First-principles data

Ti2Pt2AlSb in I-42d
functional: DFT (PBEsol)
remark: doubtful
mean electronic relative permittivity: 20.24
mean lattice thermal conductivity at 300 K: 15.36 W/(m K)
lattice thermal conductivity across the c axis at 300 K: 15.73 W/(m K)
lattice thermal conductivity along the c axis at 300 K: 14.62 W/(m K)
mean lattice thermal conductivity at 300 K with a single isotope of each element: 15.51 W/(m K)
long-wavelength refractive index (mean over directions): 4.499